Simulation summary

Pb₂TeCl₂ (R3̄m, rhombohedral)
functional: DD-RSH-CAM
calculated minimum direct band gap: 2.651 eV